First-principles data

We ran r2SCAN on LaNi2Zn5 [Immm] and found that its shear elastic modulus is 29 GPa and its Young's modulus is 78 GPa.
We ran r2SCAN+rVV10 on Sc2OsPt [Fm-3m] and found that its shear elastic modulus is 75 GPa and its Young's modulus is 198 GPa.
When Zn2OSe [I-42d] is calculated with r2SCAN, the shear elastic modulus is 35 GPa and the Young's modulus is 95 GPa.
We ran r2SCAN on FeAs4 [C222_1] and found that its shear elastic modulus is 87 GPa and its Young's modulus is 207 GPa.
When FeAs2O6 [P-31m] is calculated with r2SCAN, the shear elastic modulus is 70 GPa and the Young's modulus is 183 GPa.
When Fe5Co4 [I4/mmm] is calculated with r2SCAN, the shear elastic modulus is 110 GPa and the Young's modulus is 279 GPa.
We ran r2SCAN on Re2SbO6 [C2/c] and found that its shear elastic modulus is 100 GPa and its Young's modulus is 249 GPa.
When FeNiPt2 [P4/mmm] is calculated with r2SCAN, the shear elastic modulus is 104 GPa and the Young's modulus is 271 GPa.
We ran r2SCAN on Zr3GeC [Cmcm] and found that its shear elastic modulus is 96 GPa and its Young's modulus is 237 GPa.
We ran r2SCAN on La4SnTe3 [P2/c] and found that its shear elastic modulus is 29 GPa and its Young's modulus is 73 GPa.
When rhombohedral C60 polymer (C) is calculated with r2SCAN+rVV10, the shear elastic modulus is 41 GPa and the Young's modulus is 98 GPa. When C (diamond, Fd-3m) is measured, the shear modulus is 534.3 GPa (Brillouin scattering) and the Young's modulus is 1000 GPa.
We ran PBEsol on In5Bi3 [I4/mcm] and found that its shear elastic modulus is 7 GPa and its Young's modulus is 21 GPa.